HISS run on near-interfacial H_i defect in an a-La2O3/a-SiO2 stack, 3.1 Å into the amorphous La2O3 from interface 1, bonded to 1 La + 1 O at charge +1, bonded to 3 La at charge -1 (remark: one site in one model; shallow levels aren't counted) finished: thermodynamically stable charge state with EF at the valence band maximum of amorphous La2O3 = 1 e, stable charge q with the Fermi energy at the amorphous La2O3 conduction-band edge = -1 e